According to r2SCAN, Y2IrAu3Al4 (space group P-4m2) has a bare conduction-electron plasma energy Ep of 4.40 eV, a lowest principal unscreened plasma frequency of 3.16 eV, a lowest plasmon energy of 15.00 eV, a −ε′/ε″ (633 nm) of 0.42, a solar energy absorption of an opaque layer of 39 % and a T_lum (film thickness 10 nm) of 36 %.